We ran DD-PBE0 on HSE06 geometries on Li on Zn's site next to Mg on Zn's site in wurtzite ZnO in P63mc (charge 0, spin 1/2, about Cs symmetry, nucleus: Mg with 4 O at 1.93 to 1.97 Å, part of the defect, 3.28 Å from the atom with the most spin) and found that its ²⁵Mg quadrupolar coupling constant C_Q is -3.43 MHz and its spin-up minus spin-down electron count in the atom's Voronoi cell is -0.001 electrons.
When the reactant complex of the gas-phase abstraction Ru(EtCp)2 + F → Ru(cyclo[C(CHCH3)CHCHCHCH])(EtCp) + HF (multiplicity = 2) is calculated with PW6B95-D3(BJ)//ωB97X-D3(BJ) (remark: not checked against measurements), the H(298 K) − ΣH(free reactants, 298 K) is -178.0 kJ mol⁻¹.
We ran DD-PBE0 on HSE06 geometries on the Sn_Si-Hf_Si complex in α-quartz SiO2 (charge +1, spin 1/2, about C1 symmetry, nucleus: Si with 4 O at 1.59 to 1.63 Å, 3.71 Å from the atom with the most spin, mean of 2 alike) and found that its spin-up minus spin-down electron count in the atom's Voronoi cell is 0.000 electrons.
We ran RPBE//rev-vdW-DF2 on the loss of one H atom from adsorbed CH3CH2I to the Rh(111) surface, leaving CH2CH2I* and H*, at an iodine precoverage of 5.0 atoms per nm² (periodic surface cell of 1.01 square nanometres) (remark: not checked against measurements; an adsorbed state may be short-lived) and found that its reaction energy with each species adsorbed separately is 1.23 eV.
We ran DFT (r2SCAN) on Cl diffusion along the coincidence interface of Rh(111) with O-terminated α-quartz SiO2(0001) (matched at 13:4 surface cells, rotated by 13.9°, SiO2 strained by -1.5% and -1.5%) (remark: this method missed its lab check; an idealized interface; may depend on the cell's width) and found that its energy of the Cl_Rh–v_Rh pair above the most favourable Cl configuration there is 0.00 eV.
We ran hybrid DFT (HSE06) on B on Si's site next to N on O's site in Si2N2O in Cmc21 (charge 0, spin 1, about C1 symmetry, nucleus: N with 1 B at 1.56 Å and 2 Si at 1.73 Å, 2.45 Å from the atom with the most spin) and found that its ¹⁴N isotropic hyperfine coupling constant is 8.47 MHz, its dipolar hyperfine coupling T of ¹⁴N (A∥ = A_iso + 2T) is 3.28 MHz, its e²Qq/h (¹⁴N) is -2.01 MHz, its η is 0.46, its spin-up minus spin-down electron count in the atom's Voronoi cell is 0.117 electrons and its s-orbital spin population in the atom's PAW sphere is 0.007 electrons.
We ran rev-vdW-DF2 on an ordered monolayer of the phosphonic acid C11H25O4P (R-PO(OH)2 → RPO3H* + H*, R = 11-hydroxyundecyl, H* on a surface anion) on clean AlN(10-10) surface (molecular coverage 2.59 nm⁻², 2 per periodic cell) (remark: protons moved, so the layer isn't quite the equation's product) and found that its number of gauche defects in the chains is 2 per cell, its mean count of surface attachment bonds is 2 per molecule and its mean molecule–substrate oxygen–aluminum bond distance is 1.77 Å.
When the Si_La-N_O complex in A-type La2O3 (charge +2, on the O site with 4 La at 2.37 to 2.45 Å, atom: N with 1 O at 1.54 Å, 1 Si at 1.77 Å and 2 La at 2.61 to 2.66 Å, part of the defect) is calculated with DFT (r2SCAN), the ground-state partial charge on nitrogen from Bader analysis is -1.23 e.
We ran r2SCAN+rVV10 on an isolated Pt adatom at the B-type step (triangular microfacet) on Au(111) (remark: the adatom is metastable, as it's lower once it enters or rearranges the surface) and found that its adatom energy at the step bottom relative to the terrace is -1.090 eV.
We ran DFT (r2SCAN) on the H_i-F_O complex in wurtzite BeO in P6_3mc (charge -2, Cs symmetry, local vibrational mode: the 3rd highest of 3) and found that its Δω_harm (H→D at the defect) is -452.1 cm⁻¹ and its harmonic frequency ratio r = ω(H)/ω(D) for deuterium substitution of the defect's hydrogen is 1.375.
When CF2 on bare germanium(111), (2×2) with adatoms and rest atoms (coverage 0.60 × 10¹⁴ cm⁻², molecular state) is calculated with rev-vdW-DF2//r2SCAN+rVV10 (remark: the same calculation in r2SCAN+rVV10 missed its lab check; at best metastable, as a reacted form is lower in r2SCAN+rVV10; a bond of the surface opens), the E_ads (negative for stable adsorption) is -1.74 eV.
We ran DFT (LDA) on an antiparallel bilayer of CdI2-type ZnI2 in AbC CbA stacking (atomic planes listed from the bottom, A/B/C for anions and a/b/c for cations) (remark: not checked against measurements) and found that its relative stacking energy (AbC AcB set to zero) is 62.52 meV per unit cell and its van der Waals gap (distance between facing atomic planes) is 4.120 Å.
We ran rev-vdW-DF2 on Ru(EtCp)2 adsorbed on Ru(10-15) precovered with 5.9 O per nm² (periodic surface cell of 1.69 square nanometres) (remark: the layer rearranges into a higher form than its reference, and a lower one may exist; an adsorbate's ring lies on the surface, and has nearly left its metal; an adsorbed state may be short-lived; the search may have missed a lower arrangement of the layer) and found that its shortest bond from adsorbate Ru to surface Ru is 2.56 Å, its shortest adsorbate-to-substrate C–Ru bond distance is 2.19 Å, its longest carbon-carbon bond length in the adsorbate is 1.54 Å, its longest ruthenium-carbon bond length in the adsorbate is 2.31 Å, its Ru–H bond length in the adsorbate is 1.90 Å and its C–H bond length in the adsorbate is 1.16 Å.
We ran RPBE//r2SCAN+rVV10 on the reaction CCTBA → CO* + C11H10Co2O5* (dissociative adsorption) on bare Al(111) (1.10 nm² cell) (remark: r2SCAN+rVV10 missed its lab check on barriers; a more strongly bound state lies off this path) and found that its forward reaction barrier from the adsorbed state is 1.62 eV and its energetic span δE, max(E_j − E_i) with state j after state i is 1.87 eV.
When the reaction AlCpCl* → AlCl* + (Cp)* on Al/Cu-terminated θ-CuAl2(101) is calculated with harmonic transition-state theory on r2SCAN+rVV10//rev-vdW-DF2 (remark: the same calculation in rev-vdW-DF2 missed its lab check on barriers), the decadic logarithm of the forward rate coefficient in s⁻¹ at 200 °C is 8.6, the decadic logarithm of the forward rate coefficient in s⁻¹ at 300 °C is 9.3, the decadic logarithm of the forward rate coefficient in s⁻¹ at 400 °C is 9.7 and the log10(k_rev/s⁻¹) at 300 °C, per site at unit coverages is 8.8.
When an H atom (neighbours Zn at 1.66 Å (which has 3 O), Zn at 1.82 Å (3 O), Zn at 2.21 Å (3 O); nearest O at 2.81 and 2.91 Å) at an O vacancy holding one H (charge +1; as H on metal; the missing O was bonded to 4 Zn; nearest metals Zn at 1.8 Å, Zn at 1.8 Å, Zn at 2.0 Å, Zn at 2.4 Å and Zn at 3.1 Å) in a-In-Zn-O (cation ratio In:Zn = 1:2) is calculated with DFT (r2SCAN) (remark: such values missed their lab check, which had only other elements; a learned potential made the glass), the electric quadrupole coupling constant C_Q of the ²H nucleus is 0.053 MHz and the quadrupole asymmetry parameter η is 0.40.
We ran r2SCAN with a full core hole on an O atom (of a hydroxyl; neighbours Ga at 1.94 Å (which has 5 O), Ga at 2.02 Å (5 O); H at 0.974 Å; 0.97 Å from the defect) at interstitial H (charge +1; as a hydroxyl; nearest metals Ga at 2.4 Å, Ga at 2.5 Å, Ga at 2.9 Å, In at 3.0 Å and Ga at 3.1 Å) in amorphous In-Ga oxide (In:Ga = 1:5) (remark: such values missed their lab check; a learned potential made the glass; includes a lasting rearrangement of the glass) and found that its O K-edge NEXAFS onset shift referenced to the same atom without the defect is 1.92 eV and its defect-induced shift of the same atom's O K-edge absorption centroid is 1.04 eV.
We ran HSE06 ΔSCF on an O atom (bonded to 2 Si at 1.61 to 1.62 Å with an angle of 136°; 6.1 Å into the amorphous SiO2 from the interface) in a stack of amorphous-SiO2/β-Ga2O3(001) stack (remark: atoms' shifts narrowly missed their lab check; one small model of the interface; includes this model's interface dipole) and found that its O 1s core-level shift relative to the mean binding energy inside the β-Ga2O3 is 1.06 eV.
When the reaction Si-H* + AlMeCl2 → Si-AlCl2* + CH4 (ligand exchange on a hydrogen-ended surface) on hydrogen-passivated Si(100)-2×1 surface with one H bonded to each dimer Si atom (computational cell spanning 1.18 nm^2) is calculated with transition-state theory on RPBE//r2SCAN+rVV10 (remark: not checked against measurements), the log10 of the gas-surface reaction rate per available site (s⁻¹) at a reactant partial pressure of 1 Torr and 100 °C is -19.4, the log10 of the gas-surface reaction rate per available site (s⁻¹) at a reactant partial pressure of 1 Torr and 200 °C is -15.1, the log10 of the gas-surface reaction rate per available site (s⁻¹) at a reactant partial pressure of 1 Torr and 300 °C is -12.2 and the log10 of the gas-surface reaction rate per available site (s⁻¹) at a reactant partial pressure of 1 Torr and 400 °C is -10.2.
We ran DLPNO-CCSD(T)/CBS//B3LYP-D4 plus ωB97M-V/SMD solvation on the aqueous cleavage of the Si-O bond of Si(SiH3)3-OH (a cluster model of silicon) by acid hydrolysis with H3O⁺ (associative pathway, 3 additional explicit waters, etchant concentration 1 mol/L) (remark: this method missed its lab check; the change with temperature is unreliable; rough, as its top isn't a saddle; probably too high, as the hydronium must stay beside the bond) and found that its per-bond log10 TST rate (rate in s⁻¹) for 1 M etchant at T = 80 °C is -0.8 and its per-bond log10 TST rate (rate in s⁻¹) for 1 M etchant at T = 160 °C is -0.1.
When an ordered monolayer of the carboxylic acid C7H5F9O2 (R-COOH → RCOO* + ½ H2, R = 1H,1H,2H,2H-perfluorohexyl) on bare Ag(111) surface (molecular coverage 2.32 nm⁻², 1 per periodic cell) is calculated with r2SCAN+rVV10 on rev-vdW-DF2 geometries (remark: not checked against measurements), the average reaction energy per adsorbate (uncoated surface and gas as reference, negative = favourable) is -1.00 eV and the work function Φ of the uncoated substrate is 4.53 eV.
When a surface Ir atom (bonded to O and 9 Ir, and to Sn of the adsorbate; 1.1 Å below the adsorbate-free surface's top heavy atom) beside intact adsorbed SnCl4 on O-covered Ir(111) (0.25 ML, fcc sites, 2×2) (adsorption density 0.98 nm⁻²) is calculated with PBEsol ΔSCF on r2SCAN+rVV10 geometries (remark: its lab check passed, but had no case like this; at best metastable, as a reacted form is lower), the E_B(Ir 4f7/2) (E_F = 0, calibrated to one experimental line) is 60.80 eV and the ΔE_B(Ir 4f7/2) relative to the substrate line is -0.01 eV.
We ran ωB97M-V/SMD//B3LYP-D4 on the aqueous cleavage of the B-O bond of B(OH)2-OSi(OH)3 (a cluster model of borosilicate glass) by HF (2 further explicit waters, etchant at 1 mol/L, associative path) (remark: this method missed its lab check) and found that its ΔE_elec of the product complex vs. separated reactants is -41.9 kJ mol⁻¹.
We ran harmonic transition-state theory on r2SCAN+rVV10//rev-vdW-DF2 on Al–ligand bond scission on Al-terminated NiAl(100) (Al(N(CH3)2)Cl2* → AlCl2* + N(CH3)2*) (remark: the same calculation in rev-vdW-DF2 missed its lab check on barriers) and found that its decadic logarithm of the forward rate coefficient in s⁻¹ at 200 °C is 3.4, its decadic logarithm of the forward rate coefficient in s⁻¹ at 300 °C is 5.3, its decadic logarithm of the forward rate coefficient in s⁻¹ at 400 °C is 6.5, its log10(k_rev/s⁻¹) at 300 °C, per site at unit coverages is 7.5 and its log10 of the fraction of gas-phase collisions with the surface that lead to reaction at 300 °C is 0.0.
When gaseous AlMe2(OEt) (name: ethoxodimethylaluminium) is calculated with binary-encounter-Bethe (BEB) theory on G0W0 levels//ωB97X-D3(BJ) (remark: this method missed its lab check), the maximum total electron-impact ionization cross section is 17.2 Å².
We ran hybrid DFT (HSE06) on H-decorated O vacancy near the interface of amorphous HfO2 on amorphous Al2O3 (1.9 Å deep in a-HfO2, measured from interface 1) (remark: one site in one model; the defect moves or rebonds away from this site; a lower structure may be missing; the passivant doesn't stay bonded at the defect; a nearby site is lower; a lower state of another sort isn't counted; includes a wider rearrangement of the stack; not checked against measurements) and found that its DFT reaction energy of passivation against H2 molecules, E_F at mid-gap in amorphous HfO2 (negative values exothermic) is 1.13 eV.
We ran PBEsol ΔSCF on r2SCAN+rVV10 geometries on an O atom (in C4CoO4; bonded to C, and to Si of the surface) of reacted Co2(CO)8 (split into 2 × C4CoO4 (on Co and Si)) on bare CoSi2(111), ending in a Si-Co-Si trilayer (coverage 0.91 per nm²) (remark: not checked against measurements; other products may be lower) and found that its ΔE_B(O 1s) + Φ(adsorbate-free surface), relative to the average over 6 O bonded to C in gaseous Co2(CO)8 is -2.58 eV.
We ran DFT (r2SCAN) on wurtzite AlN alloyed with Ga and Gd at 4.17% and 4.17% of the cation sites, respectively (fully relaxed, single Al44Ga2Gd2N48 SQS) (remark: the same calculation in r2SCAN+rVV10 missed its lab check) and found that its ion-clamped dielectric constant perpendicular to c is 4.39 and its electronic dielectric constant along [0001] is 4.55.
When aqueous [Y(C4H3O6)(H2O)5] (square antiprismatic, singlet, ligand bound by 1 alcohol O and 2 carboxyl O, protonated at alcohol O; ligand, in any protonation state: L-tartrate) is calculated with ωB97M-V/SMD//B3LYP-D4 with 12 explicit outer waters, the total charge on the outer waters from IAO population analysis is -0.05 e.
We ran ωB97M-V//ωB97X-D3(BJ) on the gas-phase ligand exchange Rh(EtCp)(cod) + AlCl3 → Rh(cod)Cl + Al(EtCp)Cl2 (cod: 1,5-cyclooctadiene) and found that its Eckart tunneling coefficient of the highest-lying transition state at 100 °C is 1, its Eckart tunneling coefficient of the highest-lying transition state at 200 °C is 1, its Eckart tunneling coefficient of the highest-lying transition state at 300 °C is 1 and its Eckart tunneling coefficient of the highest-lying transition state at 400 °C is 1.
When Li at the Σ9 symmetric tilt boundary with GB plane (114) and tilt axis [1-10] in bcc Mo (substitutional at the most open Mo site, one solute per 0.84 nm²) is calculated with DFT (r2SCAN) (remark: this method missed its lab check), the solute binding energy relative to a substitutional site in bulk Mo, negative if bound is -0.72 eV.
When SiH3 adsorbed on Si-terminated C54-TiSi2(111) precovered with 1.7 C6H6 per nm² (1.82 nm² cell) is calculated with rev-vdW-DF2, the total net Bader charge summed over the adsorbate atoms is -0.19 e, the adsorption-induced work function change is -0.02 eV and the highest-frequency harmonic mode of the adsorbate is 2132 cm⁻¹.